WF6 over fluorinated m-ZrO2(001) (7.5 F_br per nm²) (molecular adsorbate, areal density 0.93 nm⁻²) was studied in r2SCAN+rVV10, where its length of the shortest adsorbate-to-surface F-Zr bond equals 2.24 angstrom, its length of the shortest adsorbate-to-surface W-O bond equals 1.88 angstrom and its largest W-F bond length change upon adsorption equals 0.262 angstrom.